an O vacancy in amorphous InGaZnO4 (cooled at 270 K/ps) (Fermi level at the conduction band minimum, against ½O2) was studied in HISS (remark: a learned potential made the glass; not checked against measurements), where its standard deviation over samples of the lowest formation energy plus long-range migration barrier, charge +2 equals 0.23 eV.
interstitial H in amorphous Ga2O3 (Fermi level at the conduction band minimum, against ½H2) was studied in HSE06 (remark: a learned potential made the glass; the activation energy is too high, to judge by measurements), where its standard deviation over samples of the lowest formation energy plus long-range migration barrier, charge +1 equals 0.08 eV.
Within HSE06, oxygen vacancy in amorphous indium–gallium–zinc oxide (In:Ga:Zn atomic ratio 10:1:1) (Fermi energy at EC, chemical potential set by ½O₂) (remark: a learned potential made the glass; not checked against measurements) is found to have a standard deviation over samples of the lowest formation energy plus long-range migration barrier, charge +2 of 0.21 eV.
Within HSE06 (relaxed in HSE06), an O vacancy in amorphous In-Ga-Zn oxide (In:Ga:Zn = 4:2:3) (Fermi level at the conduction band minimum, against ½O2) (remark: a learned potential made the glass; not checked against measurements) is found to have a standard deviation over samples of the lowest formation energy plus long-range migration barrier, charge +2 of 0.18 eV.
H_i in a-In-Ga-Zn-O (In:Ga:Zn = 1:3:6) (Fermi energy at EC, chemical potential set by ½H₂) was studied in HSE06 (remark: a learned potential made the glass; the activation energy is too high, to judge by measurements), where its standard deviation over samples of the lowest formation energy plus long-range migration barrier, charge +1 equals 0.08 eV.
H_i in a-In-Ga-Zn-O (In:Ga:Zn = 5:1:6) (Fermi energy at EC, chemical potential set by ½H₂) was studied in HISS (remark: a learned potential made the glass; the activation energy is too high, to judge by measurements), where its standard deviation over samples of the lowest formation energy plus long-range migration barrier, charge +1 equals 0.13 eV.
Within HSE06 (relaxed in HSE06), interstitial H in amorphous In-Ga-Zn oxide (In:Ga:Zn = 1:2:1) (Fermi level at the conduction band minimum, against ½H2) (remark: a learned potential made the glass; the activation energy is too high, to judge by measurements) is found to have a standard deviation over samples of the lowest formation energy plus long-range migration barrier, charge +1 of 0.11 eV.
oxygen vacancy in amorphous indium–gallium–zinc oxide (In:Ga:Zn atomic ratio 1:3:2) (Fermi energy at EC, chemical potential set by ½O₂) was studied in HISS (remark: a learned potential made the glass; not checked against measurements), where its standard deviation over samples of the lowest formation energy plus long-range migration barrier, charge +2 equals 0.16 eV.
H_i in a-In-Ga-Zn-O (In:Ga:Zn = 1:1:2) (Fermi energy at EC, chemical potential set by ½H₂) was studied in HSE06 (remark: a learned potential made the glass; the activation energy is too high, to judge by measurements), where its standard deviation over samples of the lowest formation energy plus long-range migration barrier, charge +1 equals 0.07 eV.
hydrogen interstitial (H_i) in amorphous In-Zn oxide with In:Zn = 1:2 (Fermi energy at EC, chemical potential set by ½H₂) was studied in HSE06 (remark: a learned potential made the glass; the activation energy is too high, to judge by measurements), where its standard deviation over samples of the lowest formation energy plus long-range migration barrier, charge +1 equals 0.09 eV.